## Cu (No. 225), free-standing (100) slab, 0.89 nm thick,, 5 atomic layers, 300 K, current along [011]
PBEsol on rescaled r2SCAN geometries results
remark: not checked against measurements
ballistic electrical conductance per unit width with a rigid -0.2 eV shift of the Fermi level: 12.4 G₀/nm
ballistic electrical conductance per unit width with a rigid -0.1 eV shift of the Fermi level: 12.6 G₀/nm
ballistic electrical conductance per unit width with a rigid +0.1 eV shift of the Fermi level: 13.7 G₀/nm
ballistic electrical conductance per unit width with a rigid +0.2 eV shift of the Fermi level: 14.1 G₀/nm